ordered In0.75Ga0.25N [P-43m] | GGA-PBE (remark: doubtful: it includes the strain energy of another functional's geometry) | mixing energy relative to InN and GaN in the F-43m structure 25.06 meV per atom
ordered In0.5Ga0.5N [P-4m2] | GGA-PBEsol (remark: doubtful: it includes the strain energy of another functional's geometry) | mixing energy relative to InN and GaN in the F-43m structure 46.19 meV per atom